Simulation summary

Nb2WAlC2 (P6_3mc)
functional: DFT (PBEsol)
ρ(300 K): 53 micro-ohm cm

NiCuTe (F-43m), pressurized to 10 GPa
functional: DFT-LDA
wavenumber of the lowest-lying optical phonon at the Brillouin zone centre (negative if imaginary): 156.3 cm-1

MgCl2 (P42/mnm)
functional: B3PW91
calculated smallest direct gap: 6.440 eV
measured: MgCl2 (R-3m): band gap 9.2 eV

Cd2SbI (I-42d)
functional: HSE06 hybrid DFT
density: 5.107 g/cm^3
nearest-neighbor distance averaged over all atoms: 2.841 angstrom
lattice parameter along the a axis: 6.688 angstrom
length of lattice vector c: 13.77 angstrom
average nearest-neighbor distance around Sb (CN = 4): 2.744 angstrom